Computed values

[SevenNet-l3i5 (machine-learned potential)] tetragonal PNbS4 (#82), (001) biaxial strain, ε = -2%: strain energy = 1.193 meV/atom, average in-plane normal stress (+ tensile, − compressive) = -0.341 GPa
[PBE] HfZr2TiO8 (Cm), +2.25% uniaxial strain along [100]: strain energy = 2.151 meV/atom, uniaxial stress (+ tensile, − compressive) = 2.276 GPa
[SevenNet-l3i5 (machine-learned potential)] Lu2Si2O7 (C2/m), +3% biaxial strain in the (001) plane, other dimensions held: strain energy = 23.38 meV/atom, average in-plane normal stress (+ tensile, − compressive) = 9.209 GPa
[PET-OMAD-S (machine-learned potential)] rhombohedral TlSbPBr (#160), (0001) biaxial strain, ε = +0.8%: strain energy = 0.446 meV/atom, average in-plane normal stress (+ tensile, − compressive) = 0.325 GPa